revPBE+D3(BJ) predicts that Li2ClBr (space group P3m1) has a V/N of 21 Å^3/atom.
DFT-HSE06 gives Br1 Mn2 P1 (space group P3m1, no. 156) a magnetic moment per atom of 0.0 μB/atom.
DFT-PBEsol predicts that Co1 Fe2 Mn1 (space group Cmcm, no. 63) has a density of 9.475 g/cm3, a mean NN distance of 2.385 Å, an a-axis length of 4.878 Å, a b-axis length of 8.397 Å, a c-axis length of 3.861 Å and an average distance from the Mn site to its 14 nearest neighbors of 2.548 Å.
DFT-PBE gives Al1 Ni1 (space group R-3m, no. 166) (constrained to the NiPt lattice) an average DOS within approximately ±0.2 eV of the Fermi level of 0.513 states/eV per atom, an avg. Fermi velocity v$_{F}$ of 5.121 10⁵ m/s and a largest single-site spin moment (m$_{max}$) of 0.000 Bohr magnetons.
PBEsol+D3(BJ)-ATM predicts that Mo1 S2 Se2 W1 (space group P-6m2, no. 187) (+1% biaxial strain parallel to (0001)) has a V/N of 18 Å^3/atom.
PET-OMAD-S (machine-learned potential) gives Ca1 O6 Sn2 Sr1 (space group P4/mmm, no. 123) (under an applied pressure of 12 GPa) a V/N of 12 Å^3/atom.
revPBE gives Cu2 In1 O4 Sc1 (space group P2/m, no. 10) (+1% biaxial strain in (001), no Poisson relaxation) an electron effective mass m* of 0.63 m0.
HSE06@PBE predicts that Si2N2O (space group Cmc21) has a calculated band gap E$_{g}$ of 6.5 eV.